- near-interface C_O plus H in an a-Al2O3/a-InGa3Zn2O8 stack, 1.8 Å into the amorphous InGa3Zn2O8 from interface 1: HISS (remark: one site in one model; includes a wider rearrangement of the stack; an unsure charge correction; the passivant doesn't stay bonded at the defect; its depth differs with its charge; not checked against measurements) binding energy E_b referenced to an isolated H atom, positive for a bound state, with the defect charge unchanged at +4 1.55 eV
- GaAlSb2 (P-4m2), N on Sb's site, an ordered alloy: G0W0 from r²SCAN + r²SCAN+rVV10 relaxation energies (remark: spin-orbit coupling matters here, and is left out; a charge may not be stable; not converged with the cell's size; not checked against measurements) acceptor level (0/1-) above E_v 1.13 eV, double acceptor level (1-/2-) above E_v 1.10 eV
- interstitial O in the near-interface region of the SiO2/GaN(1-100) system, 5.4 Å into the GaN from interface 1, bonded to 4 Ga at charge +2, bonded to 1 Ga + 1 N at charge 0: HSE06 (remark: one site in one model) net spin magnetic moment in charge state 0 0.00 Bohr magnetons, nearest-neighbour distance of the O atom (O–N), q = 0 1.448 Å, IAO atomic charge of O for the defect in charge state 0 -0.53 e
- Si-C bond breaking by OH⁻ in the water-solvated Si(OH)3-CH3 cluster model of a low-permittivity organosilicate, 2 further explicit waters, etchant at 1 mol/L, associative path: LC-ωPBE-D3(BJ)/SMD//B3LYP-D4 (remark: this method missed its lab check; B3LYP-D4 and ωB97M-V disagree, so the saddle may be misplaced) largest free energy barrier at 25 °C measured from the reactants or any preceding minimum 133.8 kJ/mol, per-bond log10 TST rate (rate in s⁻¹) for 1 M etchant at T = 25 °C -10.7
- SiH2CH3 adsorbed on the Si-terminated (111) face of NiSi2 after preadsorption of 5.2 CH2CHCH2 species per nm², 1.15 nm² cell: rev-vdW-DF2 (remark: this method missed its lab check on clean surfaces; the surface itself rearranges; the layer has a lower arrangement that the search missed; the search may have missed a lower arrangement of the layer) formation energy referenced to gas-phase CH4, SiH4 and H2 0.17 eV, adsorption energy relative to that on the clean surface (positive = destabilized) 0.67 eV
- amorphous ternary oxide containing gallium and zinc in a mole ratio of 1 to 1, O atom (bonded to 3 Zn; to 1 Ga and 2 Zn without the defect; 3.20 Å from the defect) at an O vacancy holding two H (charge 0; as two H on metals; the missing O was bonded to 2 Ga and 1 Zn; nearest metals Ga at 1.7 Å, Ga at 2.9 Å, Ga at 3.1 Å, Zn at 3.6 Å and Ga at 3.7 Å): r2SCAN (remark: such values missed their lab check; a learned potential made the glass; includes a lasting rearrangement of the glass; the sign means little, as η is near 1) oxygen-17 quadrupolar coupling C_Q 3.72 MHz, asymmetry parameter of the nuclear quadrupole interaction 0.93
- polar Pca2_1 ZrO2(001) slab between the (110) faces of two tungsten electrodes shorted together, 8 cation planes thick, bcc W strained to fit the film, abrupt single-domain model, polarization counted from cubic fluorite, with 1/2 O removed and 1/2 N added for each outermost cation at its top interface, at the bottom electrode: r²SCAN+rVV10 (remark: this method missed its lab check; includes any change in the interface's bonding) electron barrier change ΔΦ_n upon polarization switching (away from the electrode minus toward it) -0.36 eV, screening length λ_eff -0.029 Å
- pristine Ta(110), ordered monolayer of the phosphonic acid C6H7O3P (R-PO(OH)2 → RPO3* + H2, R = phenyl), 5.21 molecules per nm², 2 per cell: rev-vdW-DF2 (remark: this kind of calculation missed its lab check) monolayer height, measured from the uncoated surface's highest atom to the molecules' highest atom with H omitted 7.0 Å
- conversion of adsorbed Mo((CH3)3CN)2(N(CH3)2)2 into Mo(CH3C(CH2)(CH3)N)((CH3)3CN)(N(CH3)2)2 and an H atom, both adsorbed, on molybdenum (321) precovered by 5.4 Si atoms per square nanometre, 1.67 nm² cell: rev-vdW-DF2 (remark: this method missed its lab check on clean surfaces' barriers) transition-state energy relative to the adsorbed reactant 0.69 eV, saddle-point energy with respect to the gaseous reactant -2.21 eV
- fluorinated wurtzite ZnO(10-10), with 11.9 F per nm², surface Zn atom (bonded to O and 2 F, and to O of the adsorbate; 0.3 Å below the adsorbate-free surface's top heavy atom) beside intact adsorbed acetylacetone (enol), coverage 0.75 per nm²: HSE06 ΔSCF on r²SCAN+rVV10 geometries (remark: its lab check passed, but had no case like this; the surface is metastable, as it has a lower form; at best metastable, as a reacted form is lower; a bond of the surface opens) E_B(Zn 2p3/2) − E_B(substrate Zn 2p3/2) 0.60 eV
- near-interface C_Si–H complex in SiO2/Si(001) model 3, 3.6 Å into the Si from interface 1: HSE06 (remark: one site in one model; one charge is only metastable; this method missed its lab check) E(+1/0) − E_V, with E_V of Si -0.02 eV
- a free-standing (100) film of 8 cation layers cut from tetragonal (P42/nmc) ZrO2, indexed on a 3.6 × 3.6 × 5.2 Å cell, with 2 × (O replaced by 2 F) on each face per 37 Å² cell: LDA on r²SCAN+rVV10 geometries (remark: not checked against measurements; it may have no barrier to the lower form; only metastable) surface energy per unit area (mean of both faces, relative to the crystal and free HF and H2O at 0 K) -0.38 J m-2, ΔE vs. bulk m-phase (P21/c) and free HF and H2O at 0 K -57.2 meV per cation, abs. face-to-face vacuum-level offset 0.00 eV
- dissociation of adsorbed Al(CH3)2Cl into adsorbed Al(CH3)2 and adsorbed Cl on the Al-terminated (110) surface of Al3Ti precovered with 10.0 Cl per nm², 1.4 nm² cell: harmonic transition-state theory on r²SCAN+rVV10//rev-vdW-DF2 (remark: the same calculation in rev-vdW-DF2 missed its lab check on clean surfaces' barriers; the surface itself rearranges; counts from the reactant's rearranged layer; may include a further rebuilding of the surface; may be too fast, as any rise to the separated fragments isn't counted) log10 γ (reaction probability per gas-phase collision with the surface, no blocking by the layer, 300 °C) -31.3
- pristine Ir(111), C atom (bonded to H and 2 C, and to Ir of the surface; C-C 1.45 to 1.50 Å, C-surface Ir 2.18 Å) of intact adsorbed Ir(acac)3, coverage 0.63 per nm²: RPBE ΔSCF on r²SCAN+rVV10 geometries (remark: not checked against measurements) core-level C 1s binding-energy shift (relative to C bonded to H and 2 C in gaseous Ir(acac)3, after adding the adsorbate-free surface's work function) 0.07 eV
- a single Au adatom on Al(111) under 1.5% of biaxial tension: transition-state theory on r²SCAN+rVV10 (remark: not checked against measurements; the prefactor is assumed, and may be tenfold off) rate constant k_ex(25 °C) per path for exchange with a surface atom 1200 s⁻¹, rate constant k_ex(100 °C) per path for exchange with a surface atom 80000 s⁻¹, rate constant k_ex(250 °C) per path for exchange with a surface atom 9.7e+06 s⁻¹, rate constant k_ex(400 °C) per path for exchange with a surface atom 1.4e+08 s⁻¹
- Mg at the (221)[1-10] Σ9 STGB of fcc Rh, substituting for Rh, 1.15 solute atoms per nm²: r2SCAN shortest Mg–Rh interatomic distance 2.69 Å, magnesium solute charge by Bader partitioning 1.62 e, extra boundary-normal displacement of the grains compared with the clean boundary (positive = expansion) 0.01 Å
- fluorinated monoclinic HfO2(-111) surface (18.3 F/nm²), surface Hf atom (bonded to 5 F and 3 O; 2.0 Å below the adsorbate-free surface's top heavy atom) beside intact adsorbed SiMe3(OMe), coverage 0.76 per nm²: HSE06 ΔSCF on r²SCAN+rVV10 geometries (remark: its lab check passed, but had no case like this; the surface is metastable, as it has a lower form; a bond of the surface opens; less sure for a transition metal in a compound) E_B(Hf 4f7/2) − E_B(substrate Hf 4f7/2) 0.81 eV
- the reaction CH3CHCH2* → CH2CHCH2* + H* on N/Ti-terminated TiN(100): rev-vdW-DF2 TS C···H distance (bond cleavage) 1.49 Å, rigid-slab imaginary frequency at the first-order saddle point, given as a positive number 1186 cm^-1, net QTAIM charge on the adsorbate in the transition state -0.16 e, change in forward activation energy on including zero-point energy -0.13 eV
- Pt2Al3 (P-3m1), free-standing 0.97 nm diameter [0001] nanowire, 24 atoms per repeat, as Al14Pt10, 300 K, current along the wire: PBEsol on rescaled r²SCAN geometries (remark: not checked against measurements) ballistic-limit conductance (chemical potential shift Δμ = -0.2 eV) 5.95 G₀, ballistic-limit conductance (chemical potential shift Δμ = -0.1 eV) 5.87 G₀, ballistic-limit conductance (chemical potential shift Δμ = +0.1 eV) 4.37 G₀, ballistic-limit conductance (chemical potential shift Δμ = +0.2 eV) 4.49 G₀
- HfZrO4 (Pc), La on Hf's site next to a vacancy of O, polar orthorhombic phase, Hf and Zr in alternate (001) planes, charge -1, on the O site with 2 Hf at 2.04 to 2.13 Å and 1 Zr at 2.17 Å: r2SCAN (remark: such values missed their lab check) O 1s BE shift vs. defect-free bulk in the initial-state approximation (single atom 3.0 Å from the defect centre, higher-valued of 2 environments at this distance) 0.06 eV, O 1s initial-state CLS (binding-energy scale, perfect-crystal reference) of one atom at a distance of 3.1 Å from the defect centre -0.46 eV, O 1s initial-state CLS (binding-energy scale, perfect-crystal reference) of one atom at a distance of 3.3 Å from the defect centre -0.17 eV, O 1s E_B(defective) − E_B(pristine), initial state only, single atom, 3rd highest value of 3 kinds of site at 3.4 Å from the defect centre -0.36 eV, initial-state O 1s core-level shift (ΔBE) from pristine bulk for one atom in the shell 3.4 Å from the defect center, ranked 2nd of the shell's 3 site classes by decreasing value -0.06 eV, initial-state ΔE_B(O 1s), defective minus perfect crystal, for a single atom 3.4 Å from the defect centre (highest signed value of 3 site types there) 0.00 eV
- AlSb (F-43m), Pt on Al's site: DD-RSH-CAM (remark: spin-orbit coupling matters here, and is left out; less sure for a partly filled d or f shell; a charge may not be stable) triple acceptor level (2-/3-) above E_v 1.73 eV, triple acceptor level (2-/3-) below E_c 0.06 eV
- N-doped ZnSe (F-43m, 6.25% of Se sites substituted, 1.4×10²¹ cm⁻³), periodic array of neutral dopants, at the undoped r2SCAN lattice, no spin-orbit coupling: TASK on r²SCAN geometries (remark: not checked against measurements) number of mobile holes per impurity atom 1
- the reaction Ru(C2H5)Cp(CO)2* → Ru(C2H5)(CO)2* + (Cp)* on Ru(10-15) precovered with 8.9 CO per nm², 1.69 nm² cell: RPBE//rev-vdW-DF2 (remark: the barrier may be far too high, as the path may not begin at the reactant's lowest pose; DFT didn't follow the whole path; the reactant is unbound in this method, so this means little) transition-state energy relative to the adsorbed reactant 1.96 eV
- GaN (gallium(III) nitride), P_N–N_i, charge 0, spin 1/2, about Cs symmetry, nucleus: Ga with 4 N at 1.91 to 1.96 Å, 4.7 Å from the atom with the most spin, mean of 2 alike: r²SCAN on HSE06 geometries e²qQ/h for ⁶⁹Ga 8.03 MHz, local spin population from Voronoi analysis 0.004 electrons
- a-SiO2 (4.1 OH/nm²), band of the antisymmetric Si-O stretch of O bonded to two Si (one mode per cell) at the reacting site after the step O-H* + SiH3(NiPr2) → O-SiH3* + HNiPr2, 1.5 nm² cell: r²SCAN+rVV10 (remark: not checked against measurements; one small patch, and a learned potential made the glass; the product may have lower forms) IR intensity per cell with the field normal to the surface 120 km/mol
- SiCl4 adsorbed on Si-terminated ZrSi2(021) (axes c < a < b): r²SCAN+rVV10//rev-vdW-DF2 (remark: the same calculation in rev-vdW-DF2 missed its lab check) adsorption energy E_ads (negative = bound) -0.38 eV, formation energy referenced to gas-phase HCl, SiH4 and H2 -3.70 eV
- alpha-quartz germanium oxide, Hf_Ge–N_O, in its lowest form at each charge: HSE06 (remark: the supercell may bias an open shell's anisotropy; not checked against measurements) ΔE^f (q = +1, E_F = E_v, hydrostatic, ΔV/V_0 = -1.5%) 43 meV, ΔE^f (q = +1, E_F = E_v, hydrostatic, ΔV/V_0 = +1.5%) -43 meV, formation enthalpy change of the defect in charge state +1 with -2% equibiaxial strain in the (001) plane, Fermi energy at the valence-band edge 107 meV, formation enthalpy change of the defect in charge state +1 with +2% equibiaxial strain in the (001) plane, Fermi energy at the valence-band edge -90 meV, change in defect formation energy at -1% strain under uniaxial stress along [100] for charge state +1, most favorable orientation, Fermi level at the VBM -42 meV, change in defect formation energy at +1% strain under uniaxial stress along [100] for charge state +1, most favorable orientation, Fermi level at the VBM -72 meV
- gas-phase dissociative ionization e⁻ + Co(NMe2) → Co + NMe2⁺ (rearranged) + 2 e⁻: B2GP-PLYP-D3(BJ)//ωB97X-D3(BJ) (remark: not checked against measurements; a ground state's spin is unsure) thermochemical threshold E_th(0 K) 7.57 eV
- CHCOH adsorbed on Al/Ru-terminated RuAl(110): rev-vdW-DF2 adsorption zero-point energy difference, adsorbed minus free state 0.08 eV, net Bader charge of the adsorbate -1.19 e, ΔΦ upon adsorption (1 adsorbate per 1.01 nm²) -0.05 eV, highest adsorbate normal-mode frequency (harmonic approximation) 3526 cm^-1
- heavily Cd-doped InAlP2 (P-4m2) with 6.25% substitution on the In sublattice (6.8×10²⁰ cm⁻³), ordered alloy, periodic array of neutral dopants, at the undoped r2SCAN lattice, no spin-orbit coupling: TASK on r²SCAN geometries (remark: the same calculation in HSE06 missed its lab check) conductivity effective mass along c for the undoped host with rigid bands at the same hole concentration 0.723 m_0, optical mass m*_opt normal to c (undoped host, rigid bands, same hole concentration) 0.613 m_0
- CH3C(CH3)NCH adsorbed on the Al-terminated NiAl(100) surface: rev-vdW-DF2 minimum adsorbate–surface C–Al distance 2.03 Å, minimum adsorbate–surface N–Al distance 2.04 Å, d_max(C-N) within the adsorbate 1.45 Å, maximum C–C bond distance in the adsorbate 1.50 Å
- amorphous In-Ga-Zn-O (In:Ga:Zn = 2:3:1), O atom (bonded to 2 In and 1 Ga; 2.55 Å from the defect) at interstitial H (charge -1; as H on metal; nearest metals Ga at 1.9 Å, Ga at 2.0 Å, In at 2.0 Å, Zn at 2.6 Å and In at 3.3 Å): r2SCAN (remark: such values missed their lab check; a learned potential made the glass; usually not the lowest form at this charge) oxygen-17 quadrupolar coupling C_Q 3.85 MHz, asymmetry parameter of the nuclear quadrupole interaction 0.69